DFT results

formula	case	theory	remark	initial-state O 1s core-level binding energy shift relative to the O average in the defect-free film [eV]	change in the atom's initial-state O 1s binding energy on introducing the defect [eV]
melt-quenched amorphous InGaZnO$_4$ (quench rate 3 K/ps)	O atom (bonded to 2 In and 1 Zn; 3.66 Å from the defect) at an O vacancy holding one H (charge -1; as H on metal; the missing O was bonded to 2 In and 1 Zn; nearest metals In at 1.8 Å, In at 1.8 Å, Zn at 2.0 Å, Ga at 3.0 Å and Ga at 3.4 Å)	r²SCAN	not checked against measurements; a learned potential made the glass; metals trap two of the electrons, and in HSE06 such forms are almost never as stable as charge +1; without the cell's charged background, about 0.2 eV higher per unit of positive charge; with the core hole its sign may differ	-0.43	-0.29